TaW$_{4}$Mo$_{5}$ (P4/mmm, tetragonal), (101) slab, 12.4 Å slab by DFT-r2SCAN => average nearest-neighbor distance ⟨d$_{NN}$⟩ 2.650 Å, film thickness measured between the outermost atomic centers 11.50 Å, shortest interatomic contact 2.558 Å
ScNbCo2Sb2 (Pmn21), (100) surface, 10.5 Å film by DFT-HSE06 => average nearest-neighbor distance ⟨d$_{NN}$⟩ 2.454 Å, film thickness measured between the outermost atomic centers 8.752 Å, shortest interatomic contact 2.313 Å